Calculated properties

Formula	Symmetry	Case	Method	Remark	Result
Bi$_{2}$Mg$_{6}$N	Fm-3m	-	MACE-MPA-0 (machine-learned potential)	-	atomic volume 21 Å³/atom
ordered Al$_{0.625}$Ga$_{0.375}$P$_{0.5}$As$_{0.5}$	Cm	-	DFT-LDA	doubtful: it includes the strain energy of another functional's geometry	ΔE$_{f}$ -0.2 eV/atom
Ga$_{3}$Ta$_{5}$	I4/mcm	(101) surface, 11.3-Å-thick slab	r2SCAN+SOC	-	D(E) averaged from about 0.2 eV below to about 0.2 eV above E$_{F}$ 0.766 states/eV per atom
tetragonal SiS$_{2}$	I-42d	Sb$_{Si}$ center, 1 of 8 replaced	r2SCAN meta-GGA	-	net spin magnetisation per cell 1 μ_B; maximum local spin moment 0.133 μ_B
Ti3WRu2	P4/mmm	(110) surface, 4.3 Å film	r2SCAN+SOC	doubtful: it includes the strain energy of another functional's geometry	surface formation energy 2.6 J m⁻²
ordered TaW$_{0.5}$Mo$_{0.5}$	F-43m	Ag$_{Mo}$ center, 1 of 8 replaced	HSE06 hybrid DFT	-	D(E) averaged from about 0.4 eV below to about 0.4 eV above E$_{F}$ 0.595 states/eV per atom
Zn$_{2}$ZrY	P4/mmm	(110) surface, 7.2-Å-thick slab	HSE06 hybrid DFT	-	work function Φ 3.7 eV
Y2Pt6Si	R-3m	-	HSE06 hybrid DFT	-	calculated band gap 0.0 eV
V2Ru	I4/mmm	neutral Ru vacancy, 27-atom cell	r2SCAN meta-GGA	-	mean outward relaxation of the nearest neighbours around the defect -0.076 Å; max. displacement of host atoms 0.076 Å
PbC$_{2}$N$_{2}$S$_{2}$	C2/c	neutral V$_{C}$ center, supercell size: 28 atoms, reference: pure elements	DFT-LDA	doubtful: it includes the strain energy of another functional's geometry	formation energy E$_{f}$ 1.5 eV
gamma2-Al$_{8}$Mn$_{5}$	R3m	Re$_{Mn}$ center (next to 6 Al and 6 Mn), 1 of 10 replaced	r2SCAN+rVV10	doubtful: it includes the strain energy of another functional's geometry	ΔE$_{sub}$ 0.2 eV
Zr2Ru3PdSi3	Amm2	-	DFT (PBEsol)	-	lowest zone-centre optic mode frequency (negative when imaginary) 98.79 cm^-1
SnZrPb$_{2}$O$_{6}$	R3	-	MACE-MPA-0 (machine-learned potential)	-	ΔE$_{f}$ -2.1 eV/atom
AgZrHf$_{2}$N	P4/mmm	neutral V$_{Ag}$ center, 30 atoms/cell	HSE06 hybrid DFT	-	D(E) averaged from about 0.4 eV below to about 0.4 eV above E$_{F}$ 0.587 states/eV per atom
SnCdAsSb	Cc	(010) surface, 9.0-Å-thick slab	HLE16	-	calculated band gap 1.0 eV
BaSrMgZnN	Pmmm	-	DFT-LDA	doubtful: it includes the strain energy of another functional's geometry	ΔE$_{f}$ -0.4 eV/atom